Calculations on a (010)-oriented surface of InDy3S6 (Pnnm, No. 58) (terminated by a half-occupied layer of In, with S beneath, from the bulk band edges) with r2SCAN (remark: 4f levels left out) yield a VBM depth below vacuum of 6.38 eV. Calculations on a (10-1)-oriented surface of ordered In0.25Al0.75N (Cm, No. 8) (InAlN2-terminated, with N beneath, from the bulk band edges) with r2SCAN yield a VBM depth below vacuum of 5.03 eV.